Simulation summary

Crystal & Space group & Method & Theoretical smallest direct gap [eV] \\
\hline
zinc tungsten oxide & C2/c & DFT (PBEsol) & 3.302 \\